Calculated properties

| formula | space group | theory | result | expt. |
|---|---|---|---|---|
| zinc-blende CdSe | F4̄3m | rSCAN | directional harmonic mean hole mass ⟨1/mh*⟩⁻¹ 0.225 m0 | CdSe (P63mc): hole mass = 0.6 m_e (density-of-states) |
| rock-salt LaSb | Fm-3m | DFT-r2SCAN | crystal density 6.124 g/cm^3; mean nearest-neighbour (NN) spacing 3.282 Å; unit-cell edge length a 6.563 Å; mean distance between the antimony site and the 6 closest atoms 3.282 Å | a = 6.488 Å (NaCl type) |